Calculations on the aqueous cleavage of the Si-O bond of SiF3-OSi(OH)3 (a cluster model of SiO2) by water (1 further explicit water, in pure water, associative path) with ωB97M-V/SMD//B3LYP-D4 (remark: this method missed its lab check; the change with temperature is unreliable; the vibrations don't confirm a saddle) yield a ΔG‡ at 80 °C (maximum rise in G from the reactants or any prior minimum) of 58.7 kJ/mol, a log10(k_Eyring/s⁻¹) per bond at 80 °C in pure water of 4.2, a ΔG‡ at 160 °C (maximum rise in G from the reactants or any prior minimum) of 72.3 kJ/mol and a log10(k_Eyring/s⁻¹) per bond at 160 °C in pure water of 4.2.